Simulation summary

Formula & Symmetry & System & Theory & Remark & Result \\
\hline
Fe$_{5}$Ni$_{3}$ & Cmmm & (110) surface plane, top layer a half-occupied layer of FeNi, then Fe & r2SCAN & - & surface formation energy 2.54 J/m^2 \\
BiRhS & P2$_{1}$3 & (210) surface plane, top layer Rh, then Bi$_{2}$S$_{2}$, from the bulk band edges & r2SCAN & - & VBM depth below vacuum 4.83 eV \\
zircon-type holmium orthovanadate & - & (110) surface plane, top layer 2 O, then HoV, from the bulk band edges & r2SCAN & 4f levels left out & electron affinity 4.90 eV \\
BaO3 & Aea2 & (100) surface, ending in O over BaO, from the bulk band edges & r2SCAN & - & VBM depth below vacuum 3.90 eV \\
cubic calcium fluoride & - & F-site O & PBE0 & the host may rearrange around O_F(+2); the host may rearrange around O_F(+1) & trap level E$_{t}$ − E$_{v}$ (+/2+) 1.25 eV \\
Ba$_{2}$VN$_{3}$ & Cmce & vanadium-site Si & r2SCAN with HSE06 band edges & further charges may be stable & PL FWHM (300 K, electron capture, initial charge 0) 0.43 eV \\
MgHgS$_{2}$ & P3m1 & (10$\bar{1}$0) surface plane, top layer HgS, then MgS, from the bulk band edges & r2SCAN & - & VBM depth below vacuum 6.27 eV \\
calcium hafnium sulfide & Pnma & (010) surface plane, top layer CaS, then S, from the bulk band edges & HSE06 & - & electron affinity 2.91 eV \\
Al$_{0.756}$Ga$_{0.244}$Sb & F$\bar{4}$3m & random alloy & r2SCAN+rVV10 & - & formation energy from the elements -0.23 eV/atom \\
Sr(NO3)2 & Pa-3 & Cl on O's site & r2SCAN with HSE06 band edges & - & PL band width W(300 K) for hole capture by the -1 state 0.75 eV \\
Hf & P63/mmc & (10-10) surface, ending in Hf over 2 Hf & r2SCAN & - & surface formation energy 1.92 J/m^2 \\
Li3AlF6 & Pna21 & interstitial F & HSE06 & - & trap level E$_{t}$ − E$_{v}$ (0/+) 1.25 eV; trap depth E$_{c}$ − E$_{t}$ (0/+) 9.44 eV; trap level E$_{t}$ − E$_{v}$ (-/0) 2.76 eV; trap depth E$_{c}$ − E$_{t}$ (-/0) 7.93 eV \\